Relaxed structures from a DFT study of these cases:
- tetrakis(dimethylamido)hafnium adsorbed on a full inhibitor layer of butylphosphonic acid (bound by BuPO3H2 → PC4H10O3* + H*; 2.8 per nm²) on wurtzite CoO(0001) with 5.7 bridging OH per nm² (a model of cobalt's native oxide)
- the reaction O-H* + Hf(NMe2)4 → O-Hf(NMe2)3* + HNMe2 (Hf(NMe2)4 = tetrakis(dimethylamido)hafnium) at a full inhibitor layer of butylphosphonic acid (bound by BuPO3H2 → PC4H10O3* + H*; 2.8 per nm²) on wurtzite CoO(0001) with 5.7 bridging OH per nm² (a model of cobalt's native oxide)
- the reaction [C4H9O3P]H* + Hf(NMe2)4 → [C4H9O3P]Hf(NMe2)3* + HNMe2 (Hf(NMe2)4 = tetrakis(dimethylamido)hafnium) at a full inhibitor layer of butylphosphonic acid (bound by BuPO3H2 → PC4H10O3* + H*; 2.8 per nm²) on wurtzite CoO(0001) with 5.7 bridging OH per nm² (a model of cobalt's native oxide)
- tetrakis(dimethylamido)hafnium adsorbed on a full inhibitor layer of butylphosphonic acid (bound by BuPO3H2 → PC4H10O3* + H*; 2.8 per nm²), less one molecule per cell, on wurtzite CoO(0001) with 5.7 bridging OH per nm² (a model of cobalt's native oxide)
- the reaction O-H* + Hf(NMe2)4 → O-Hf(NMe2)3* + HNMe2 (Hf(NMe2)4 = tetrakis(dimethylamido)hafnium) at a full inhibitor layer of butylphosphonic acid (bound by BuPO3H2 → PC4H10O3* + H*; 2.8 per nm²), less one molecule per cell, on wurtzite CoO(0001) with 5.7 bridging OH per nm² (a model of cobalt's native oxide)
- the reaction [C4H9O3P]* + Hf(NMe2)4 → NMe2* + [C4H9O3P]Hf(NMe2)3* (Hf(NMe2)4 = tetrakis(dimethylamido)hafnium) at a full inhibitor layer of butylphosphonic acid (bound by BuPO3H2 → PC4H10O3* + H*; 2.8 per nm²), less one molecule per cell, on wurtzite CoO(0001) with 5.7 bridging OH per nm² (a model of cobalt's native oxide)

They can include metastable forms and reference structures, such as a clean host or a free molecule. Learned potentials proposed many of the starting structures, and made any amorphous part.

A slab (C24Co48H84HfN4O68P4), relaxed in r2SCAN+rVV10 with the first 40 atoms held:
233
Lattice="12.7368 0 0 -6.3684 11.0304 0 0 0 32.5" pbc="T T F"
H 1.754 0.906 6.001
H 8.122 0.905 6.001
H 0.161 3.662 6
H 6.529 3.664 6.001
H -1.429 6.42 6.001
H 4.937 6.42 6.001
H -3.023 9.176 6.001
H 3.343 9.177 6.001
O 1.616 0.841 6.953
O 7.983 0.842 6.953
O 4.662 0.851 7.036
O 11.029 0.853 7.035
O 0.023 3.599 6.952
O 3.07 3.609 7.035
O 6.391 3.6 6.953
O 9.437 3.61 7.036
O -1.568 6.356 6.953
O 1.477 6.366 7.036
O 4.799 6.357 6.953
O 7.845 6.368 7.035
O -3.161 9.113 6.953
O -0.115 9.124 7.035
O 3.206 9.114 6.953
O 6.253 9.125 7.036
Co -0.131 1.685 7.573
Co 6.237 1.686 7.574
Co -1.722 4.443 7.574
Co 4.645 4.444 7.574
Co -3.314 7.199 7.574
Co 3.053 7.201 7.574
Co -4.906 9.958 7.574
Co 1.461 9.959 7.574
Co 3.227 1.888 7.74
Co 9.595 1.89 7.74
Co 1.635 4.645 7.739
Co 8.002 4.647 7.74
Co 0.044 7.403 7.741
Co 6.411 7.405 7.739
Co -1.549 10.16 7.74
Co 4.818 10.162 7.739
O -0.026 1.813 9.521
O 6.351 1.857 9.527
O -1.64 4.622 9.528
O 3.11 7.341 9.549
O -3.243 7.356 9.522
O -4.803 10.098 9.54
O 4.705 4.605 9.556
O 1.531 10.112 9.557
O 3.125 1.827 9.68
O 9.489 1.867 9.672
O 1.538 4.555 9.659
O 7.907 4.572 9.681
O -0.028 7.347 9.674
O 6.252 7.328 9.668
O -1.587 10.04 9.686
O 4.721 10.083 9.674
Co 4.767 0.9 10.176
Co 11.101 0.936 10.231
Co -0.088 3.648 10.212
Co 6.277 3.675 10.248
Co 7.898 6.448 10.228
Co -1.655 6.452 10.234
Co -3.236 9.165 10.242
Co 3.094 9.166 10.238
Co 1.519 0.884 10.254
Co 7.905 0.909 10.262
Co 3.134 3.687 10.323
Co 9.539 3.714 10.329
Co 1.54 6.396 10.314
Co 4.656 6.416 10.302
Co 6.345 9.181 10.268
Co 0.01 9.15 10.409
O 4.738 0.864 12.116
O -0.062 3.566 12.13
O 1.557 0.835 12.232
O 7.977 0.934 12.219
O 11.038 0.942 12.157
O 6.249 3.655 12.213
O 1.455 6.28 12.23
O -1.657 6.539 12.163
O 7.814 6.472 12.156
O -3.178 9.148 12.208
O 3.19 9.151 12.213
O 6.353 9.174 12.216
O 3.064 3.663 12.279
O 9.536 3.789 12.278
O 4.668 6.429 12.292
O 0.052 9.107 12.374
Co 6.328 1.812 12.737
Co -0.045 1.779 12.783
Co 3.155 1.795 12.772
Co -1.568 4.688 12.762
Co -3.281 7.297 12.805
Co 3.002 7.291 12.78
Co -1.569 10.071 12.791
Co 4.756 10.133 12.78
Co 4.658 4.58 12.871
Co 7.831 4.645 12.894
Co -4.777 10.034 12.86
Co 1.638 10.128 12.853
Co 9.552 1.943 12.999
Co 6.284 7.359 12.966
Co 1.437 4.5 13.095
Co -0.019 7.226 13.258
O -0.273 5.33 14.108
O 8.18 3.013 14.335
O 1.953 7.619 14.46
O 6.117 1.45 14.727
O 3.57 1.727 14.739
O 7.314 5.532 14.674
O 5.293 10.414 14.69
O -0.218 1.769 14.776
O -3.55 7.228 14.81
O -4.396 9.777 14.85
O -1.76 10.471 14.81
H 8.89 0.266 14.937
O 10.037 1.266 14.857
H 7.459 2.629 14.863
O 1.721 3.591 14.939
H 8.779 3.576 14.932
O 4.872 4.635 14.885
O 5.958 7.94 14.872
O 1.716 10.673 14.853
H 7.31 0.254 14.951
H 2.519 3.025 15.038
H 5.821 4.908 15.001
H -0.515 5.243 15.035
O -0.975 7.911 15
H -4.288 8.805 14.992
H 5.793 8.914 14.957
H -3.475 10.107 14.968
H 0.962 2.98 15.089
H -1.895 7.557 15.075
H -1.081 8.878 15.099
P 4.763 0.922 15.245
P 11.443 0.791 15.273
H 4.363 5.37 15.319
H 5.186 7.507 15.33
O 9.578 4.811 15.522
P 8.577 5.944 15.467
P 2.457 7.406 15.895
O 3.848 6.822 15.972
H 2.065 9.52 16.003
H 1.306 5.404 16.27
O 2.403 8.818 16.617
C 1.339 6.352 16.814
H 0.345 6.805 16.764
C 4.838 0.985 17.033
H 7.483 7.346 17.049
C 11.456 0.742 17.064
C 8.062 6.421 17.123
H -0.197 10.315 17.181
H 6.978 0.841 17.26
H 4.805 2.041 17.324
H 9.917 2.226 17.292
H -1.213 2.897 17.301
H -0.269 0.513 17.414
H 3.927 0.519 17.413
H 6.243 5.3 17.387
H 4.449 10.934 17.363
H -4.626 10.196 17.459
C 6.086 0.298 17.594
H 7.705 4.353 17.643
C 10.932 2.049 17.664
H -3.76 6.64 17.687
C 7.248 5.334 17.826
H 5.576 8.843 17.998
H 1.699 1.591 18.33
H 2.777 5.673 18.27
C 1.768 6.1 18.259
H 0.74 4.219 18.407
H 4.889 7.301 18.528
H 3.878 8.745 18.474
C -4.361 9.934 18.495
H -3.262 9.871 18.561
C 4.885 8.385 18.713
H -4.735 8.914 18.669
H 1.828 7.048 18.807
C 0.804 5.157 18.972
H -0.202 5.593 18.951
C 6.102 0.211 19.115
C 10.921 2.044 19.188
H 1.194 9.641 19.211
H 8.258 0.221 19.342
C 1.919 1.173 19.328
C 7.14 5.559 19.329
H 9.122 3.222 19.444
H -2.14 4.181 19.366
H 10.453 1.118 19.543
H 3.009 1.245 19.47
H 5.957 1.211 19.539
H 6.775 6.573 19.529
H -1.119 10.641 19.453
N -4.925 10.851 19.465
H -0.789 2.023 19.567
H 5.212 4.608 19.602
C 1.033 10.636 19.632
C 10.173 3.248 19.746
H 6.586 3.522 19.822
H 8.143 5.508 19.768
C 6.229 4.541 19.999
H 1.445 1.817 20.071
N 5.26 8.704 20.072
H 2.201 4.403 20.449
C 1.212 4.868 20.409
H 1.034 10.552 20.72
H 10.206 3.282 20.837
H 0.505 4.193 20.898
H 3.334 8.382 20.897
Hf 6.765 9.815 20.855
H 1.257 5.788 20.997
H 4.408 6.969 20.95
C 4.381 8.067 21.033
H 6.178 4.691 21.079
H -2.535 8.21 21.396
H -2.986 9.924 21.371
H 3.983 10.951 21.748
N -4.582 8.616 21.767
C -3.182 8.969 21.868
H 8.484 6.533 21.967
H 4.663 8.329 22.061
N 12.39 0.112 22.208
H 6.833 7.07 22.295
H 10.817 1.515 22.354
C 7.885 7.347 22.405
C 11.004 0.436 22.457
H 1.582 0.506 22.947
H -2.854 9.063 22.915
C 0.539 0.773 23.144
H 0.458 1.868 23.072
H 10.693 0.15 23.475
H 8.114 7.373 23.482
H 0.319 0.495 24.186

A slab (C24Co48H84HfN4O68P4), relaxed in r2SCAN+rVV10 with the first 40 atoms held:
233
Lattice="12.7368 0 0 -6.3684 11.0304 0 0 0 32.5" pbc="T T F"
H 1.754 0.906 6.001
H 8.122 0.905 6.001
H 0.161 3.662 6
H 6.529 3.664 6.001
H -1.429 6.42 6.001
H 4.937 6.42 6.001
H -3.023 9.176 6.001
H 3.343 9.177 6.001
O 1.616 0.841 6.953
O 7.983 0.842 6.953
O 4.662 0.851 7.036
O 11.029 0.853 7.035
O 0.023 3.599 6.952
O 3.07 3.609 7.035
O 6.391 3.6 6.953
O 9.437 3.61 7.036
O -1.568 6.356 6.953
O 1.477 6.366 7.036
O 4.799 6.357 6.953
O 7.845 6.368 7.035
O -3.161 9.113 6.953
O -0.115 9.124 7.035
O 3.206 9.114 6.953
O 6.253 9.125 7.036
Co -0.131 1.685 7.573
Co 6.237 1.686 7.574
Co -1.722 4.443 7.574
Co 4.645 4.444 7.574
Co -3.314 7.199 7.574
Co 3.053 7.201 7.574
Co -4.906 9.958 7.574
Co 1.461 9.959 7.574
Co 3.227 1.888 7.74
Co 9.595 1.89 7.74
Co 1.635 4.645 7.739
Co 8.002 4.647 7.74
Co 0.044 7.403 7.741
Co 6.411 7.405 7.739
Co -1.549 10.16 7.74
Co 4.818 10.162 7.739
O -0.028 1.849 9.53
O 6.349 1.852 9.527
O -1.648 4.617 9.535
O -3.214 7.345 9.529
O 3.117 7.339 9.541
O -4.795 10.116 9.534
O 4.697 4.601 9.554
O 1.531 10.104 9.552
O 3.125 1.835 9.68
O 9.484 1.856 9.667
O 1.504 4.538 9.665
O 7.902 4.566 9.677
O -0.045 7.339 9.676
O 6.264 7.328 9.668
O -1.58 10.048 9.683
O 4.726 10.085 9.671
Co 4.762 0.904 10.177
Co 11.109 0.943 10.211
Co 6.273 3.673 10.238
Co 7.915 6.444 10.213
Co -3.232 9.166 10.216
Co 3.098 9.162 10.223
Co 6.357 9.187 10.246
Co 1.511 0.905 10.252
Co 7.902 0.901 10.254
Co -0.122 3.666 10.304
Co 3.114 3.694 10.321
Co 9.541 3.706 10.329
Co -1.641 6.421 10.3
Co 1.536 6.391 10.287
Co 4.664 6.413 10.288
Co 0.01 9.144 10.398
O 4.73 0.873 12.118
O 11.058 0.935 12.141
O 7.835 6.462 12.144
O 1.558 0.865 12.228
O 7.976 0.907 12.21
O -0.17 3.621 12.227
O 6.238 3.637 12.204
O 1.5 6.307 12.195
O -1.625 6.478 12.227
O -3.173 9.173 12.182
O 3.201 9.15 12.193
O 6.379 9.188 12.194
O 3.054 3.682 12.283
O 9.499 3.748 12.263
O 4.7 6.424 12.277
O 0.056 9.115 12.365
Co 6.333 1.794 12.732
Co -3.248 7.318 12.732
Co 4.769 10.125 12.745
Co -0.048 1.813 12.777
Co 3.157 1.815 12.782
Co 3.041 7.29 12.767
Co -4.763 10.064 12.846
Co -1.564 10.081 12.784
Co 4.664 4.577 12.867
Co 7.818 4.623 12.854
Co 6.307 7.371 12.911
Co 1.654 10.11 12.859
Co 9.562 1.899 12.967
Co 1.423 4.529 13.081
Co -1.727 4.668 13.119
Co 0.021 7.256 13.243
O -0.143 5.422 14.126
O 8.147 2.926 14.316
O 2.027 7.652 14.458
O 6.124 1.422 14.726
O 7.491 5.471 14.7
O 5.261 10.368 14.664
O -0.162 1.698 14.774
O 3.583 1.731 14.752
O -3.446 7.263 14.756
O 6.085 7.923 14.845
O -4.401 9.793 14.843
O -1.772 10.463 14.806
H 8.925 0.276 14.938
O 10.079 1.286 14.878
H 7.451 2.552 14.886
H 8.809 3.427 14.85
O 1.72 3.582 14.936
O 4.98 4.649 14.872
H 5.887 8.892 14.914
O 1.761 10.671 14.859
H 7.346 0.236 14.961
H 2.522 3.023 15.04
O 9.903 4.819 15.025
H 5.93 4.901 14.985
O -0.88 7.949 15.036
H -4.313 8.821 14.98
H -3.471 10.103 14.959
H 0.971 2.958 15.077
H -0.209 5.382 15.083
H -1.809 7.614 15.055
H -0.993 8.917 15.112
P 4.767 0.908 15.248
P 11.474 0.747 15.261
H 4.482 5.394 15.305
P 8.839 5.884 15.31
H 5.311 7.491 15.301
O 3.952 6.831 15.915
P 2.562 7.421 15.874
H 2.17 9.526 16.019
H 1.463 5.397 16.273
O 2.526 8.823 16.62
C 1.476 6.349 16.813
H 0.47 6.78 16.78
C 11.552 0.626 17.048
C 4.86 0.955 17.038
C 8.586 6.115 17.075
H -0.006 10.425 17.136
H 7.004 1.025 17.23
H 7.975 7.02 17.167
H -0.155 0.362 17.318
H 6.909 4.79 17.304
H 4.55 10.813 17.345
H 4.005 0.395 17.423
H 4.73 1.997 17.351
H -1.074 2.767 17.37
H 10.055 2.094 17.515
H -3.178 6.325 17.535
C 6.18 0.386 17.569
H 8.461 4.028 17.632
H -4.323 9.9 17.592
C 11.107 1.904 17.758
C 7.886 4.952 17.774
H 5.964 8.792 17.887
H 5.483 7.103 18.131
H 2.975 5.758 18.245
C 1.936 6.105 18.249
H 4.282 8.386 18.243
H 1.048 4.152 18.36
H 1.944 1.266 18.534
C 5.322 8.135 18.481
C -4.049 9.61 18.62
H -2.949 9.57 18.679
H 1.926 7.045 18.812
H -4.407 8.58 18.762
C 1.056 5.076 18.951
H 0.022 5.441 18.959
C 6.235 0.275 19.088
H 1.584 9.975 19.118
H 8.36 0.647 19.301
C 11.281 1.815 19.269
C 7.692 5.208 19.265
H 7.208 6.182 19.409
H -0.87 10.568 19.427
C 2.19 0.822 19.514
H 5.938 1.23 19.534
H -0.391 1.731 19.503
H 5.866 4.063 19.487
H 3.28 0.904 19.64
H 10.823 0.887 19.632
H -1.646 3.947 19.618
N -4.629 10.487 19.618
C 1.258 10.914 19.573
H 8.672 5.282 19.748
H 7.331 3.139 19.82
H 9.596 3.044 19.851
C 6.863 4.121 19.935
N 5.598 8.275 19.893
C 10.678 3.008 19.996
H 1.721 1.438 20.284
H 2.53 4.374 20.377
C 1.512 4.775 20.371
H 4.958 6.314 20.395
H 3.722 7.57 20.575
C 4.797 7.364 20.685
H 1.287 10.797 20.658
H 0.861 4.045 20.855
H -2.977 8.245 20.89
Hf 6.911 9.454 20.892
H 6.74 4.309 21.003
H 1.513 5.68 20.984
H 10.867 2.969 21.07
H 3.864 10.065 21.624
H -3.29 6.733 21.758
H 5.04 7.45 21.751
C -3.335 7.831 21.837
H 10.378 0.738 22.081
N -4.67 8.298 22.134
N 5.812 10.662 22.092
C 4.386 10.756 22.291
H -2.617 8.128 22.618
H -0.057 1.592 22.732
H 1.267 0.416 22.79
C 0.187 0.539 22.942
H 4.1 10.514 23.326
H 7.519 6.658 23.364
C 7.588 7.758 23.387
H 6.595 8.15 23.625
H -0.011 0.36 24.01
H -4.484 8.021 24.225

A slab (C24Co48H84HfN4O68P4), relaxed in r2SCAN+rVV10 with the first 40 atoms held:
233
Lattice="12.7368 0 0 -6.3684 11.0304 0 0 0 32.5" pbc="T T F"
H 1.754 0.906 6.001
H 8.122 0.905 6.001
H 0.161 3.662 6
H 6.529 3.664 6.001
H -1.429 6.42 6.001
H 4.937 6.42 6.001
H -3.023 9.176 6.001
H 3.343 9.177 6.001
O 1.616 0.841 6.953
O 7.983 0.842 6.953
O 4.662 0.851 7.036
O 11.029 0.853 7.035
O 0.023 3.599 6.952
O 3.07 3.609 7.035
O 6.391 3.6 6.953
O 9.437 3.61 7.036
O -1.568 6.356 6.953
O 1.477 6.366 7.036
O 4.799 6.357 6.953
O 7.845 6.368 7.035
O -3.161 9.113 6.953
O -0.115 9.124 7.035
O 3.206 9.114 6.953
O 6.253 9.125 7.036
Co -0.131 1.685 7.573
Co 6.237 1.686 7.574
Co -1.722 4.443 7.574
Co 4.645 4.444 7.574
Co -3.314 7.199 7.574
Co 3.053 7.201 7.574
Co -4.906 9.958 7.574
Co 1.461 9.959 7.574
Co 3.227 1.888 7.74
Co 9.595 1.89 7.74
Co 1.635 4.645 7.739
Co 8.002 4.647 7.74
Co 0.044 7.403 7.741
Co 6.411 7.405 7.739
Co -1.549 10.16 7.74
Co 4.818 10.162 7.739
O 6.354 1.843 9.526
O -0.029 1.852 9.528
O -1.651 4.603 9.534
O -3.207 7.345 9.525
O 3.124 7.328 9.545
O -4.792 10.113 9.533
O 4.706 4.592 9.552
O 1.539 10.096 9.552
O 3.127 1.837 9.681
O 9.479 1.845 9.667
O 1.509 4.553 9.671
O 7.908 4.557 9.678
O -0.048 7.326 9.68
O 6.276 7.324 9.664
O -1.586 10.048 9.682
O 4.724 10.078 9.67
Co 1.511 0.903 10.243
Co 4.764 0.905 10.177
Co 11.109 0.938 10.205
Co 6.278 3.66 10.242
Co 7.926 6.437 10.205
Co 3.103 9.149 10.232
Co -3.232 9.159 10.221
Co 6.358 9.183 10.242
Co 7.9 0.89 10.265
Co -0.114 3.669 10.304
Co 3.118 3.698 10.318
Co 9.542 3.691 10.336
Co -1.65 6.405 10.294
Co 1.542 6.4 10.314
Co 4.679 6.405 10.282
Co 0.009 9.143 10.373
O 4.744 0.88 12.117
O 11.057 0.928 12.133
O 7.87 6.468 12.131
O 1.553 0.871 12.218
O 7.957 0.88 12.222
O -0.153 3.632 12.225
O 6.246 3.628 12.207
O -1.653 6.429 12.226
O 1.524 6.361 12.231
O 3.195 9.139 12.202
O -3.177 9.162 12.186
O 6.379 9.182 12.186
O 3.062 3.698 12.28
O 9.509 3.714 12.27
O 4.741 6.412 12.263
O 0.034 9.114 12.344
Co 3.159 1.823 12.75
Co 4.767 10.119 12.735
Co -0.055 1.821 12.767
Co 6.337 1.796 12.781
Co 7.837 4.618 12.819
Co -3.238 7.318 12.784
Co 3.103 7.287 12.822
Co -4.767 10.069 12.83
Co -1.577 10.088 12.776
Co 4.677 4.576 12.876
Co 6.337 7.363 12.907
Co 1.64 10.084 12.857
Co 9.548 1.866 12.97
Co -1.715 4.627 13.149
Co 1.438 4.554 13.085
Co -0.036 7.254 13.142
O -0.117 5.433 14.116
O 8.119 2.899 14.322
O 7.534 5.483 14.638
O 2.397 7.49 14.631
O 3.579 1.711 14.715
O 5.27 10.354 14.65
O 6.117 1.368 14.769
O -0.229 1.712 14.758
H 8.803 3.395 14.833
O -3.361 7.218 14.819
O 6.197 7.947 14.837
O -4.395 9.792 14.817
O -1.794 10.428 14.805
O 10.025 1.217 14.862
H 7.464 2.5 14.922
O 1.701 3.536 14.904
O 5.055 4.632 14.87
H 6.019 4.851 14.935
H 5.925 8.899 14.9
H -3.444 10.044 14.93
O 1.734 10.541 14.891
H 7.324 0.105 15.013
H 8.886 0.154 14.957
H 0.933 2.935 15.049
H 2.49 2.956 15
O 9.916 4.747 15.016
O -0.765 7.938 15.013
H -4.387 8.828 14.99
H -0.103 5.439 15.077
H -1.677 7.567 15.089
H -0.916 8.901 15.089
P 11.437 0.729 15.245
P 4.737 0.876 15.25
P 8.873 5.834 15.311
H 4.633 5.373 15.387
H 5.525 7.464 15.397
P 2.889 7.325 16.06
O 4.296 6.789 16.208
H 2.31 9.38 16.169
H 1.837 5.277 16.384
H 0.767 6.611 16.816
O 2.775 8.752 16.766
C 1.783 6.222 16.936
C 11.517 0.618 17.029
C 4.745 0.933 17.041
H 6.875 4.557 17.008
C 8.534 5.941 17.071
H 7.945 6.851 17.23
H -0.14 10.386 17.166
H 12.538 0.32 17.284
H 4.64 1.982 17.334
H -4.763 9.366 17.286
H 4.49 10.825 17.331
H 3.845 0.416 17.39
H 6.863 0.973 17.412
H 10.11 2.193 17.436
H -0.962 2.735 17.395
H 2.14 3.374 17.424
H 8.396 3.83 17.515
C 6.012 0.321 17.642
C 7.774 4.73 17.611
H -3.261 6.068 17.612
C 11.127 1.916 17.734
H -2.07 8.103 17.663
H -1.11 6.666 18.036
H 5.914 8.202 18.209
H -0.423 8.271 18.298
C -4.557 9.684 18.318
C 2.124 6.006 18.412
C -1.353 7.686 18.376
H -3.462 9.755 18.419
H -4.943 10.709 18.438
C 2.137 3.457 18.514
H 3.211 5.927 18.531
H 0.41 4.734 18.697
H 1.628 2.575 18.911
H 3.176 3.421 18.855
H 5.706 3.525 19.02
C 1.468 4.745 18.981
H 1.81 6.885 18.984
C 5.927 0.113 19.149
C 7.361 4.917 19.064
H 6.739 5.813 19.141
C 6.21 8.6 19.192
H 1.261 9.797 19.24
C 11.2 1.799 19.253
N 7.639 8.768 19.302
H 5.679 9.555 19.322
H -1.211 10.396 19.376
H 8.026 0.447 19.584
H 10.619 0.927 19.573
H 5.598 1.042 19.626
H -0.501 1.6 19.553
H 7.223 2.809 19.563
C 6.608 3.713 19.609
H -1.51 3.937 19.637
H 9.626 3.209 19.73
H 8.25 5.113 19.673
N -1.883 7.693 19.717
C 0.896 10.704 19.731
C 10.682 3.045 19.959
H 5.852 7.909 19.958
H 1.492 4.786 20.075
H -0.576 6.206 20.485
H 6.303 3.857 20.647
Hf -3.612 8.339 20.592
C -0.895 7.239 20.681
H 0.005 7.873 20.678
H 0.824 10.506 20.802
H 1.301 0.024 20.893
H 2.68 1.132 21.044
H 10.779 2.967 21.044
C 2.191 0.248 21.486
H -2.966 5.394 21.549
N -3.288 10.137 21.523
H -1.304 7.254 21.7
H 4.815 0.263 21.901
N 8.495 7.001 21.993
H 8.195 4.914 22.188
C 8.991 5.671 22.263
H -1.413 9.576 22.296
C -2.103 10.425 22.3
H 1.856 0.54 22.494
H 7.13 8.418 22.734
H 6.594 6.737 22.889
C 7.472 7.399 22.939
H 9.416 5.591 23.276
H -2.345 10.65 23.35
H 7.84 7.379 23.976

A slab (C16Co48H60O68P4), relaxed in r2SCAN+rVV10 with the first 40 atoms held:
196
Lattice="12.7368 0 0 -6.3684 11.0304 0 0 0 30" pbc="T T F"
H 1.754 0.906 6
H 8.122 0.905 6.001
H 0.161 3.662 6
H 6.529 3.664 6.001
H -1.429 6.42 6.001
H 4.937 6.42 6
H -3.023 9.176 6.001
H 3.343 9.177 6.001
O 1.616 0.841 6.953
O 7.983 0.842 6.953
O 4.662 0.851 7.036
O 11.029 0.853 7.035
O 0.023 3.599 6.952
O 3.07 3.609 7.035
O 6.391 3.6 6.953
O 9.437 3.61 7.036
O -1.568 6.356 6.953
O 1.477 6.366 7.035
O 4.799 6.357 6.953
O 7.845 6.368 7.035
O -3.161 9.113 6.953
O -0.115 9.124 7.035
O 3.206 9.114 6.953
O 6.253 9.125 7.036
Co -0.131 1.685 7.573
Co 6.237 1.686 7.574
Co -1.722 4.443 7.574
Co 4.645 4.444 7.575
Co -3.314 7.199 7.574
Co 3.053 7.201 7.575
Co -4.906 9.958 7.574
Co 1.461 9.959 7.574
Co 3.227 1.888 7.74
Co 9.595 1.89 7.74
Co 1.635 4.645 7.739
Co 8.002 4.647 7.74
Co 0.044 7.403 7.741
Co 6.411 7.405 7.74
Co -1.549 10.16 7.74
Co 4.818 10.162 7.739
O -0.026 1.856 9.528
O 6.354 1.85 9.527
O -1.65 4.607 9.535
O -3.212 7.349 9.527
O 3.121 7.335 9.543
O -4.793 10.12 9.531
O 4.705 4.594 9.553
O 1.536 10.106 9.551
O 3.125 1.839 9.681
O 9.479 1.85 9.667
O 1.508 4.554 9.67
O 7.907 4.559 9.679
O -0.049 7.332 9.677
O 6.271 7.324 9.664
O -1.587 10.053 9.683
O 4.725 10.084 9.671
Co 4.764 0.912 10.176
Co 11.11 0.946 10.204
Co 6.278 3.667 10.247
Co 7.921 6.439 10.207
Co -3.236 9.167 10.219
Co 3.099 9.158 10.226
Co 6.361 9.185 10.234
Co 1.51 0.907 10.251
Co 7.899 0.9 10.269
Co -0.114 3.672 10.306
Co 3.116 3.7 10.32
Co 9.542 3.695 10.339
Co -1.65 6.411 10.291
Co 1.54 6.403 10.307
Co 4.671 6.408 10.28
Co 0.009 9.148 10.375
O 4.741 0.888 12.117
O 11.061 0.939 12.132
O 7.859 6.461 12.136
O 1.552 0.865 12.226
O 7.962 0.894 12.228
O -0.151 3.634 12.228
O 6.246 3.63 12.214
O -1.649 6.442 12.223
O 1.517 6.354 12.222
O 3.195 9.147 12.196
O -3.183 9.17 12.184
O 6.384 9.177 12.178
O 3.058 3.696 12.282
O 9.508 3.717 12.275
O 4.724 6.413 12.261
O 0.042 9.12 12.344
Co 4.773 10.123 12.711
Co -0.05 1.825 12.777
Co 3.154 1.822 12.758
Co 6.335 1.797 12.786
Co 7.835 4.616 12.834
Co -3.244 7.323 12.762
Co 3.087 7.294 12.811
Co -1.576 10.09 12.763
Co 4.673 4.577 12.876
Co 6.324 7.361 12.9
Co -4.774 10.065 12.852
Co 1.644 10.095 12.859
Co 9.558 1.87 12.982
Co -1.713 4.64 13.139
Co 1.438 4.557 13.088
Co -0.025 7.261 13.157
O -0.119 5.44 14.113
O 8.14 2.896 14.336
O 2.287 7.549 14.585
O 5.318 10.363 14.608
O 3.569 1.721 14.725
O 7.533 5.474 14.666
O 6.106 1.392 14.783
O -0.201 1.722 14.774
H 8.815 3.406 14.846
O -3.38 7.236 14.794
O 6.141 7.925 14.829
O -4.403 9.794 14.844
O -1.795 10.44 14.783
O 10.061 1.213 14.883
H 7.471 2.519 14.935
O 1.713 3.579 14.935
O 5.032 4.645 14.872
H 5.9 8.886 14.89
H -3.454 10.049 14.943
O 1.734 10.592 14.882
H 7.325 0.161 15.001
H 8.897 0.192 14.956
H 2.503 3.003 15.029
O 9.926 4.771 15.013
H 5.991 4.877 14.955
O -0.798 7.951 15.009
H -4.384 8.829 15.014
H 0.951 2.968 15.072
H -0.123 5.443 15.073
H -1.716 7.593 15.07
H -0.938 8.917 15.076
P 11.477 0.717 15.244
P 4.728 0.881 15.25
P 8.879 5.852 15.305
H 4.579 5.381 15.37
H 5.441 7.461 15.369
P 2.792 7.382 16.012
O 4.177 6.79 16.146
H 2.287 9.458 16.114
H 1.675 5.383 16.437
O 2.757 8.82 16.7
H 0.645 6.775 16.804
C 1.649 6.357 16.936
C 11.579 0.523 17.023
C 4.724 0.889 17.044
H 7.021 4.512 17.057
C 8.582 5.993 17.074
H -0.137 10.365 17.142
H 7.935 6.867 17.208
H -0.12 0.261 17.257
H 4.594 10.684 17.277
H 3.842 0.328 17.369
H 6.846 0.957 17.397
H 4.587 1.923 17.373
H 10.1 2.002 17.519
H -0.997 2.62 17.534
C 6.006 0.291 17.629
H 1.621 3.541 17.6
H 8.587 3.889 17.561
H -3.205 6.204 17.577
C 7.91 4.748 17.653
C 11.128 1.752 17.808
C 2 6.216 18.419
H 3.074 6.029 18.525
C 1.711 3.699 18.677
H 2.764 3.569 18.942
H 0.159 5.189 18.858
H 1.797 7.164 18.926
H 5.815 3.544 19.026
C 5.943 0.069 19.134
C 7.487 4.913 19.107
C 1.225 5.083 19.093
H 1.143 2.912 19.177
H 6.859 5.806 19.195
H 1.263 9.737 19.19
C 11.19 1.529 19.314
H -1.195 10.352 19.354
H 8.051 0.381 19.525
H 7.326 2.79 19.531
H 10.589 0.649 19.57
H 5.625 0.994 19.627
H -0.519 1.285 19.602
C 6.723 3.699 19.614
H 8.369 5.091 19.731
C 0.919 10.646 19.689
H 9.664 2.971 19.851
H -1.435 3.621 19.874
C 10.702 2.736 20.102
H 1.312 5.185 20.179
H 6.429 3.808 20.66
H 0.87 10.449 20.761
H 10.754 2.566 21.179
